{"formula": "NaMn₃O₄", "sg": "C2/m, no. 12", "xc": "r²SCAN", "atomic volume [A^3/atom]": 10.8}